Computed values

Crystal; Space group; System; Functional; Remark; Result
BaNi2PAs; P4mm; spins alternating (100) planes; DFT (PBE); doubtful; D(E) averaged from about 0.4 eV below to about 0.4 eV above E_F 0.709 states/eV per atom
Zr3TiN2; Imma; Ima2 order; PW91; -; D(E) averaged from about 0.4 eV below to about 0.4 eV above E_F 0.538 states/eV per atom
orthorhombic Co₃NiSi₈; Cmmm; uniaxial ε_[010] = +2%, ε_⊥ = 0; DFT (LDA); -; D(E) averaged from about 0.4 eV below to about 0.4 eV above E_F 0.274 states/eV per atom
hexagonal CaCdZn₁₀; P6/mmm; -; r²SCAN+rVV10; -; D(E) averaged from about 0.4 eV below to about 0.4 eV above E_F 0.320 states/eV per atom
trigonal Mo₇CrN₈; P3m1; (0001)-plane biaxial strain: +3.6%; TPSS; doubtful: the average over energy may be far from the value at the Fermi level itself, and can even change the other way; D(E) averaged from about 0.4 eV below to about 0.4 eV above E_F 0.411 states/eV per atom
monoclinic FeCoO₂; P2/m; (100)-plane biaxial strain: -0.75%; DFT (PBEsol); doubtful: the average over energy may be far from the value at the Fermi level itself, and can even change the other way; D(E) averaged from about 0.4 eV below to about 0.4 eV above E_F 0.578 states/eV per atom
trigonal Mo₂WS₉; P3̄m1; -; DFT (PBEsol); -; D(E) averaged from about 0.4 eV below to about 0.4 eV above E_F 0.668 states/eV per atom
tetragonal Fe₂PdZn; P4/mmm; -; DFT (PBE); "not the ground state; doubtful: the average over energy may be far from the value at the Fermi level itself, and can even change the other way"; D(E) averaged from about 0.4 eV below to about 0.4 eV above E_F 1.182 states/eV per atom
Ba2AuGaF8; P4mm; -; rev-vdW-DF2; -; D(E) averaged from about 0.4 eV below to about 0.4 eV above E_F 0.140 states/eV per atom
monoclinic ordered Ta₁.₅Nb₀.₅TiC₃; C2; at p = 10 GPa; DFT (PBE); -; D(E) averaged from about 0.4 eV below to about 0.4 eV above E_F 0.304 states/eV per atom
monoclinic Cr₃Te₄; C2/m; ISPIN = 1; DFT (r2SCAN); -; D(E) averaged from about 0.4 eV below to about 0.4 eV above E_F 0.878 states/eV per atom
filled skutterudite LaOs₄P₁₂; Im3̄; -; DFT (PBEsol); doubtful; D(E) averaged from about 0.4 eV below to about 0.4 eV above E_F 0.230 states/eV per atom
cubic Nb₂CN; Fd3̄m; -; DFT (PBEsol); -; "D(E) averaged from about 0.4 eV below to about 0.4 eV above E_F 0.360 states/eV per atom; relative energy E_rel (reference: R3̄m ordering) 3.738 meV atom⁻¹"
rhombohedral AuCuSn₂; R3; (0001)-plane biaxial strain: +1%; DFT (PBE); -; "D(E) averaged from about 0.4 eV below to about 0.4 eV above E_F 0.381 states/eV per atom; strain energy per atom 1.590 meV atom⁻¹; mean in-plane stress σ_∥ (positive = tensile) 1.343 GPa"
monoclinic AgCu₅Sn₂; Pm; (100)-plane biaxial strain: +1%; DFT (PBEsol); -; "D(E) averaged from about 0.4 eV below to about 0.4 eV above E_F 0.259 states/eV per atom; strain energy per atom 1.050 meV atom⁻¹; mean in-plane stress σ_∥ (positive = tensile) 1.374 GPa"
monoclinic ordered TiNiGe₀.₂₅Si₀.₇₅; Pm; at p = 16 GPa; DFT (PBE); -; D(E) averaged from about 0.4 eV below to about 0.4 eV above E_F 0.469 states/eV per atom